* gas-phase reaction vtms → Si(CH3)2(CHCH2) + CH3, vtms: vinyltrimethylsilane, SiC5H12: r2SCAN-D4//PBE0-D3(BJ) heat of reaction, ΔH, at 298 K 344.6 kJ mol⁻¹
* gas-phase reaction SiClI3 → SiClI + I2: ωB97M(2)//PBE0-D3(BJ) (remark: not checked against measurements) heat of reaction, ΔH, at 298 K 282.6 kJ mol⁻¹
* gas-phase reaction SiH2(NMe2)2 + NH3 → SiH2(NH2)(NMe2) + HNMe2: ωB97M-V//PBE0-D3(BJ) (remark: not checked against measurements) ΔrH(298 K) 5.4 kJ mol⁻¹, Δ$_r$G (298 K, 1 bar) -3 kJ mol⁻¹, Δ$_r$G (500 K, 1 bar) -10 kJ mol⁻¹, Δ$_r$G (700 K, 1 bar) -18 kJ mol⁻¹
* gas-phase reaction Zn(C2H5)Br → ZnHBr + C2H4: ωB97M(2)//PBE0-D3(BJ) (remark: not checked against measurements) heat of reaction, ΔH, at 298 K 110.0 kJ mol⁻¹
* the gas-phase reaction In(OiPr) → In(OH) + propene: ωB97M(2)//PBE0-D3(BJ) (remark: not checked against measurements) ΔrH(298 K) 59.5 kJ mol⁻¹
* the gas-phase reaction Hf(CH3O)3Cp + SiH3NHSiH3 → Hf(N(SiH3)2)(CH3O)3 + CpH, second reactant: a molecular model of an imide bridge; surface modeled: silicon nitride: PBE0-D3(BJ)//ωB97X-D3(BJ) (remark: not checked against measurements) reaction enthalpy ΔH$_r$ (298 K) 48.4 kJ mol⁻¹
* the gas-phase ligand exchange TaI5 + AlCl3 → TaClI4 + AlCl2I: CCSD(T)//ωB97X-D3(BJ) (remark: not checked against measurements) reaction enthalpy ΔH$_r$ (298 K) 1.9 kJ mol⁻¹
* gas-phase reaction Si(CH3)2(N(CH3)2)2 + SiH(NH2)3 → SiH(CH3)2(N(CH3)2) + Si(NH2)3(N(CH3)2), second reactant: a molecular model of a hydride on nitride; surface modeled: silicon nitride: ωB97M-V//ωB97X-D3(BJ) (remark: not checked against measurements) reaction enthalpy ΔH$_r$ (298 K) -0.7 kJ mol⁻¹, Gibbs free energy of reaction at 100 °C and 1 bar -2.6 kJ mol⁻¹, Gibbs free energy of reaction at 200 °C and 1 bar -3.3 kJ mol⁻¹, Gibbs free energy of reaction at 300 °C and 1 bar -4.0 kJ mol⁻¹, Gibbs free energy of reaction at 400 °C and 1 bar -4.7 kJ mol⁻¹
* gas-phase reaction Hf(CH3O)(MeCp)2(CH3) + HOSiH2OSiH2OH → Hf(OSiH2OSiH2OH)(MeCp)2(CH3) + CH3OH, second reactant: a molecular model of a pair of neighbouring silanols; surface modeled: silica: PBE0-D3(BJ)//ωB97X-D3(BJ) (remark: not checked against measurements) reaction enthalpy ΔH$_r$ (298 K) -41.1 kJ mol⁻¹
* metathesis reaction MoO$_2$I$_2$ + SiH$_2$Cl$_2$ → MoH(O)$_2$I + SiHCl$_2$I in the gas phase: ωB97M-V//ωB97X-D3(BJ) (remark: not checked against measurements) reaction enthalpy ΔH$_r$ (298 K) 48.8 kJ mol⁻¹, Gibbs free energy of reaction at 100 °C and 1 bar 42.4 kJ mol⁻¹, Gibbs free energy of reaction at 200 °C and 1 bar 40.4 kJ mol⁻¹, Gibbs free energy of reaction at 300 °C and 1 bar 38.3 kJ mol⁻¹, Gibbs free energy of reaction at 400 °C and 1 bar 36.2 kJ mol⁻¹
* metathesis reaction MoF$_6$ + TiCl$_4$ → MoClF$_5$ + TiCl$_3$F in the gas phase: PBE0-D3(BJ)//ωB97X-D3(BJ) (remark: not checked against measurements) reaction enthalpy ΔH$_r$ (298 K) 3.2 kJ mol⁻¹
* gas-phase reaction ScH3 + H2O → ScH2(OH) + H2: CCSD(T)//PBE0-D3(BJ) (remark: not checked against measurements) ΔrH(298 K) -198.7 kJ mol⁻¹
* gas-phase reaction ZrEt4 + NH3 → ZrEt3(NH2) + C2H6: CCSD(T)//PBE0-D3(BJ) (remark: not checked against measurements) ΔrH(298 K) -123.1 kJ mol⁻¹
* the gas-phase reaction NiI2 → NiI + I: CCSD(T)//PBE0-D3(BJ) (remark: not checked against measurements; the program warned about an electronic state; spin-orbit coupling is treated only roughly) heat of reaction, ΔH, at 298 K 221.8 kJ mol⁻¹
* gas-phase reaction Al(C2H5)2F → Al(C2H5)2 + F: ωB97M-V//PBE0-D3(BJ) (remark: not checked against measurements) heat of reaction, ΔH, at 298 K 672.6 kJ mol⁻¹
* gas-phase reaction Li(OEt) → Li(OH) + C2H4: r2SCAN-D4//PBE0-D3(BJ) (remark: not checked against measurements) ΔrH(298 K) 66.7 kJ mol⁻¹